compound & space group & system & method & remark & calculated energy band gap [eV] & experiment \\
\hline
rhombohedral SrAgBi & R3̄m, No. 166 & (112̄0) slab, slab thickness = 5.0 Å & BLYP & - & 0.00 & - \\
monoclinic Pb₃SnSe₂Te₂ & Cm, No. 8 & - & LDA & - & 0.42 & - \\
tetragonal ScCuOS & P4/nmm, No. 129 & (101) slab, slab thickness = 13.2 Å & HISS & doubtful: the cells may differ in a second way, such as a distortion that only some of them made, so their differences needn't come from the stated change & 2.46 & - \\
Ta2AlC MAX phase & P63/mmc & (10-10) surface, 13.3 Å film & HSEsol+SOC & - & 0.00 & bulk Ta2AlC (211 MAX phase, P63/mmc): band gap = 0 eV (a metal, no gap) \\